At the DFT (LDA) level, a (101)-oriented MgY3Ir2 surface (P4/mmm, tetragonal) (9.9 Å film) shows an electron work function of 2.98 eV.